DFT results

| compound | space group | case | theory | remark | result |
|---|---|---|---|---|---|
| Mn3Co4Ga | I41/amd | - | DFT-r2SCAN | doubtful | density of states within about 0.4 eV of the Fermi energy 0.766 states/eV per atom |
| Fe₆NiPt | P4/mmm | P4/mmm-type order, 33% pairs of dissimilar atoms | AM05 | doubtful: it includes the strain energy of another functional's geometry | energy relative to the Fm3̄m ordering -15.96 meV/atom |